Calculated properties

Y2ZrZn3 (P-3m1, no. 164), neutral vacant Y site (Va_Y), 36-atom cell, from the pure elements by MACE-MPA-0 (machine-learned potential) => formation energy E_f 1.60 eV
Ti4N3 (R-3m, no. 166), O at the N position (O_N) (site 2 of 2), 1 in 12 by rev-vdW-DF2 (remark: doubtful: the average over energy may be far from the value at the Fermi level itself, and can even change the other way) => density of states within about 0.4 eV of the Fermi energy 0.503 states/eV per atom
(001)-oriented rock-salt CdO surface, 11.8 Å film by r²SCAN => calculated minimum direct energy gap 1.512 eV; vs lab value: bulk CdO (rock salt, Fm-3m): smallest direct gap 2.3 eV
Ge2Te2S (Cmc21, no. 36) by LDA => calculated bandgap energy 0.00 eV
(110)-oriented Y2PdGa surface (P4/mmm, no. 123), 4.9 Å film by r²SCAN (remark: doubtful) => density of states within about 0.2 eV of the Fermi energy 1.118 states/eV per atom
Sc2NiAl4Si2, film with its surfaces parallel to the (001) planes, about 9 Å thick (on the ordered crystal's own axes), with Hf for the outermost Sc by optB88-vdW => calculated bandgap energy 0.00 eV
wolframite-type InTaO4, Mo at the Ta position (Mo_Ta), 1 in 4 by BEEF-vdW (remark: doubtful: it includes the strain energy of another functional's geometry) => ΔE_sub 3.93 eV
(110)-oriented MgTiAuAg surface (F-43m, no. 216), 9.1 Å film by HSE (remark: doubtful: it includes the strain energy of another functional's geometry) => surface energy 1.31 J m-2
In2Ga6N7Sb (Pm), neutral In interstitial, 32-atom cell, from the pure elements by GGA-PBEsol => formation energy E_f 0.36 eV
(110)-oriented Sr4ZnIn3 surface (P4/mmm, no. 123), 8.3 Å film by GGA-PBEsol => WF 3.11 eV
Ca2CdAsSb (Cmc21, no. 36), Al at the Cd position (Al_Cd), 1 in 6 by GGA-PBEsol (remark: doubtful) => ΔE_sub 0.39 eV
CaLa2Ag6 (P6/mmm, no. 191) by r²SCAN => lattice parameter a 8.284 Å, unit-cell parameter c 3.683 Å, mass density 7.322 g/cc, mean NN distance 2.937 Å, shortest nearest-neighbor distance 2.746 Å
SrMg5Te6 (C2/m, no. 12) by AM05 (remark: doubtful: it includes the strain energy of another functional's geometry) => formation enthalpy -0.91 eV/atom
(110)-oriented SrV3O8 surface (C2/m, no. 12), 4.7 Å film by rev-vdW-DF2+SOC (remark: doubtful: it includes the strain energy of another functional's geometry) => surface energy 0.53 J m-2
ordered AgCd0.5Zn1.5GaS4 (P1, no. 1), Cl at the S position (Cl_S) (site 2 of 8), 1 in 16 by LDA => calculated widest band gap in the vicinity of the Fermi level 0.820 eV, calculated occupied-unoccupied gap 0.000 eV
LiIO3 (P3, no. 143), Cd at the Li position (Cd_Li), 1 in 6 by GGA-PBEsol (remark: doubtful: the moment doesn't fit the electron count, so bands are partly filled on this k-mesh) => calculated widest band gap in the vicinity of the Fermi level 2.971 eV, calculated occupied-unoccupied gap 0.000 eV; vs lab value: undoped LiIO3 (P63): band gap 4.37 eV (298 K)
Sc3As2Se (C2/m) by r²SCAN+D3(BJ) => density of states within about 0.4 eV of the Fermi energy 0.304 states/eV per atom
MgScGaSe4 (P222, no. 16) by SevenNet-0 (machine-learned potential) => B0 32 GPa
TaMo3Se7Te (Cm, no. 8), neutral vacant Mo site (Va_Mo) (next to 6 Se), 24-atom cell, from the pure elements by rVV10 (remark: doubtful: it relaxed to a cell whose proportions differ from the given one's by over 8%) => formation energy E_f 3.36 eV
Ag2GeTe3 (Cc) by mBEEF (remark: doubtful: it includes the strain energy of another functional's geometry) => formation enthalpy -0.15 eV/atom
P (Amm2, no. 38), neutral interstitial H (H_i), 24-atom cell, from the pure elements by HSE06+D3(BJ) (remark: doubtful: it includes the strain energy of another functional's geometry) => formation energy E_f 0.83 eV
PbCdSn2Se4 (P-1), neutral Pb-on-Se antisite (next to 2 Cd, 1 Pb and 3 Sn), 32-atom cell, from the pure elements by HSE (remark: doubtful: it includes the strain energy of another functional's geometry) => formation energy E_f 2.37 eV
FeAl5 (P21/m, no. 11), neutral native Fe interstitial (Fe_i), 36-atom cell, Fe-rich by HSE (remark: doubtful: it includes the strain energy of another functional's geometry) => formation energy E_f 1.99 eV
(11-20)-oriented La6Co2Pd surface (P-31m, no. 162), 13.9 Å film by r²SCAN+rVV10 => density of states within about 0.2 eV of the Fermi energy 1.048 states/eV per atom